Computed values

Task: estimate the MACE-MPA-0 (machine-learned potential) result for tetragonal Mn-Fe-Co compound MnFe2Co3 (P4/mmm) (-2.4% biaxial strain in the (110) plane).
Answer: frequency of the lowest Γ-point optical mode (negative values denote imaginary frequencies) 142.8 cm^-1